LaNi2Cu3 (P6/mmm): theory against experiment

Debye temperature. Calculations give 343 K with r²SCAN. Measurements give 322.9 K (Haucke compound, polycrystal, calorimetric, low-temperature calorimetry).

Band gap. Calculations give 0.00 eV with r²SCAN, 0.00 eV with SCAN+rVV10, 0.00 eV with vdW-DF-C09 and 0.00 eV with PBEsol. In the lab it is 0 eV (Haucke compound, a metal, no gap).

Formation energy. Calculations give -0.204 eV/atom with r²SCAN. In the lab it is -107.5 kJ/mol, or -0.1857 eV/atom (formation enthalpy, 298 K).